SnScLaSrO6 (space group #146) by r²SCAN (remark: doubtful: the cell and its end members may not have kept one structure) → energy relative to the composition-weighted average of SrLa2SnO6 and SrSc2SnO6 in their R3 forms -94.54 meV atom⁻¹